Task: estimate the DFT-PBEsol result for TiPt3 (#139) (remark: without LO-TO splitting).
Answer: highest zone-center phonon frequency 194 cm⁻¹

Task: estimate the PET-MAD-S 1.6+D3(BJ) (machine-learned potential) result for InAlCl6 (#5).
Answer: shear modulus (Hill average) 11.79 GPa, Young's modulus (Hill average) 29.63 GPa and Poisson's ratio (Hill average) 0.257

Q: What does DFT-PBEsol give for LaPd2B2C (#139)?
A: The resistivity times mean free path, ρλ (along c) is 16.54 10⁻¹⁶ Ω m².

Task: estimate the PET-OMAD-S (machine-learned potential) result for HfSn2PtS8 (#12) ((100) plane strained biaxially by -3%) (remark: without LO-TO splitting).
Answer: highest zone-center phonon frequency 332 cm⁻¹

Q: What does DFT-PBEsol give for Na2SnZrSe3S (Pm)?
A: The formation energy is -1.11 eV per atom.

Q: What does DFT-HSE06 give for ZrV2O4 (#74) (with the lattice vectors of TiV2O4)?
A: The mean distance to the nearest neighbour is 1.971 Å and the mean distance from the Zr site to its 4 nearest neighbours is 1.933 Å.

Q: What does DFT-r2SCAN give for CdAl2SiN4 (I-42m) (at 10 GPa)?
A: The volume is 10.6 Å³ per atom.

Q: What does HISS give for TiGaSi (#63) (P = 9 GPa)?
A: The calculated band gap is 0.00 eV.

Q: What does DFT-r2SCAN give for BeCd3S4 (#215) ((001) plane strained biaxially by -0.5%)?
A: The lowest optical phonon at the zone centre (negative if imaginary) is 55.99 cm⁻¹, the mean electronic relative permittivity is 5.428, the long-wavelength refractive index (mean over directions) is 2.330 and the birefringence (extraordinary less ordinary index) is 0.007.

Task: estimate the DFT-r2SCAN result for Mg2BiN3 (Cmc21) (remark: doubtful).
Answer: mean electronic relative permittivity 6.629 and long-wavelength refractive index (mean over directions) 2.575

Task: estimate the DFT-PBEsol result for LiSbSe2 (#166).
Answer: elastic constant C13 25.27 GPa, elastic constant C33 61.65 GPa, elastic constant C44 24.62 GPa, Poisson's ratio (Hill average) 0.246, longitudinal speed of sound in a polycrystal 3.853 km/s and transverse speed of sound in a polycrystal 2.236 km/s

Task: estimate the PET-OMAD-S (machine-learned potential) result for HfSSe (#62) (remark: without LO-TO splitting).
Answer: highest zone-center phonon frequency 306 cm⁻¹